| Compound | Symmetry | Case | Method | Result |
|---|---|---|---|---|
| beta-Al2TiO5 | - | -1% uniaxial deformation along [001] | r2SCAN | ε(0) 13.4 |
| Ti5Rh3 | #123 | - | r2SCAN | lattice constant a 3.071 angstrom; lattice parameter c 12.83 angstrom; ρ 7.523 g/cm^3; mean NN distance 2.675 angstrom |